r²SCAN predicts that a (001) film of Ta3Mo4 (about 11 Å thick ({100} on the underlying cubic axes), with Nb for the outermost Mo) has a work function of 4.1 eV.